First-principles data

formula, symmetry, method, elastic modulus c46 [GPa]
VPtGa, #11, DFT-r2SCAN, 5.0